DFT results

harmonic transition-state theory on RPBE//rev-vdW-DF2 run on dissociation step *Co(PF2)(PF3)2 → *Co(PF3)2 + *PF2 on the (110) facet of CoAl terminated by both Al and Co (remark: the program warned about an electronic state; no saddle, as the path falls straight to the products) finished: decadic logarithm of the forward rate coefficient in s⁻¹ at 200 °C = 10.2, decadic logarithm of the forward rate coefficient in s⁻¹ at 300 °C = 10.6, decadic logarithm of the forward rate coefficient in s⁻¹ at 400 °C = 10.9
harmonic transition-state theory on r²SCAN+rVV10//rev-vdW-DF2 run on SiH3* -> SiH2* + H* on IrSi(011) with Si termination, in the b < a < c setting (remark: the same calculation in rev-vdW-DF2 missed its lab check on barriers; the saddle is mainly another motion than the bond's breaking; further bonds break past the saddle) finished: decadic logarithm of the forward rate coefficient in s⁻¹ at 200 °C = 7.5, decadic logarithm of the forward rate coefficient in s⁻¹ at 300 °C = 8.4, decadic logarithm of the forward rate coefficient in s⁻¹ at 400 °C = 9.1, log10 of the reverse reaction rate per site in s⁻¹ at unit coverages and 300 °C = 4.8